First-principles data

Interstitial potassium diffusion in zircon-type hafnium silicate (path: the lowest for long-range travel along one line, charge +1) was studied in DFT-HSE06 (remark: not checked against measurements), where its lowest principal value of the saddle's elastic dipole less the ground state's orientation average (positive if it expands the crystal) equals -2.2 eV, its middle principal value of the saddle's elastic dipole less the ground state's orientation average (positive if it expands the crystal) equals 0.9 eV and its highest principal value of the saddle's elastic dipole less the ground state's orientation average (positive if it expands the crystal) equals 3.8 eV.
Interstitial molybdenum diffusion in wurtzite gallium nitride (space group P63mc) (path: the lowest for long-range travel within one plane, charge +3) was studied in DFT-HSE06 (remark: a change of spin could lower the barrier; the supercell may bias an open shell's anisotropy; a doubtful electronic state; not checked against measurements), where its lowest principal value of the saddle's elastic dipole less the ground state's orientation average (positive if it expands the crystal) equals 2.1 eV, its middle principal value of the saddle's elastic dipole less the ground state's orientation average (positive if it expands the crystal) equals 3.6 eV and its highest principal value of the saddle's elastic dipole less the ground state's orientation average (positive if it expands the crystal) equals 9.6 eV.
Interstitial manganese diffusion in 3C-silicon carbide (path: the lowest for long-range travel, charge +1) was studied in DFT-HSE06 (remark: a change of spin could lower the barrier; not checked against measurements), where its lowest principal value of the saddle's elastic dipole less the ground state's orientation average (positive if it expands the crystal) equals -2.8 eV, its middle principal value of the saddle's elastic dipole less the ground state's orientation average (positive if it expands the crystal) equals 9.0 eV and its highest principal value of the saddle's elastic dipole less the ground state's orientation average (positive if it expands the crystal) equals 28.3 eV.
Ag migration by the interstitial mechanism in zinc-blende GaAs (space group F-43m) (path: the lowest for long-range travel, charge +1) was studied in DFT-HSE06 (remark: a rival form or path lies close; the same calculation in r2SCAN missed its lab check), where its lowest principal value of the saddle's elastic dipole less the ground state's orientation average (positive if it expands the crystal) equals -1.0 eV, its middle principal value of the saddle's elastic dipole less the ground state's orientation average (positive if it expands the crystal) equals 3.2 eV and its highest principal value of the saddle's elastic dipole less the ground state's orientation average (positive if it expands the crystal) equals 3.2 eV.
Diffusion of nickel-site silver via nickel vacancies in nickel (space group Fm-3m) (path: the lowest for long-range travel) was studied in RPBE (remark: this method missed its lab check), where its lowest principal value of the saddle's elastic dipole less the ground state's orientation average (positive if it expands the crystal) equals -1.9 eV, its middle principal value of the saddle's elastic dipole less the ground state's orientation average (positive if it expands the crystal) equals 0.7 eV and its highest principal value of the saddle's elastic dipole less the ground state's orientation average (positive if it expands the crystal) equals 7.5 eV.
Within DFT-r2SCAN, interstitial boron diffusion in cubic gallium antimonide (path: the lowest for long-range travel, charge +1) (remark: a rival form or path lies close; not checked against measurements) is found to have a lowest principal value of the saddle's elastic dipole less the ground state's orientation average (positive if it expands the crystal) of -2.0 eV, a middle principal value of the saddle's elastic dipole less the ground state's orientation average (positive if it expands the crystal) of 2.8 eV and a highest principal value of the saddle's elastic dipole less the ground state's orientation average (positive if it expands the crystal) of 9.8 eV.
Within DFT-PBEsol, interstitial potassium diffusion in sinoite (disilicon dinitride oxide) (path: the lowest for long-range travel along one line, charge +1) (remark: not checked against measurements) is found to have a lowest principal value of the saddle's elastic dipole less the ground state's orientation average (positive if it expands the crystal) of -4.7 eV, a middle principal value of the saddle's elastic dipole less the ground state's orientation average (positive if it expands the crystal) of -0.7 eV and a highest principal value of the saddle's elastic dipole less the ground state's orientation average (positive if it expands the crystal) of 7.7 eV.
Within DFT-HSE06, interstitial tantalum diffusion in zircon (ZrSiO4) (path: the lowest for long-range travel along one line, charge +2) (remark: the supercell may bias an open shell's anisotropy; not checked against measurements) is found to have a lowest principal value of the saddle's elastic dipole less the ground state's orientation average (positive if it expands the crystal) of -9.5 eV, a middle principal value of the saddle's elastic dipole less the ground state's orientation average (positive if it expands the crystal) of 2.2 eV and a highest principal value of the saddle's elastic dipole less the ground state's orientation average (positive if it expands the crystal) of 7.9 eV.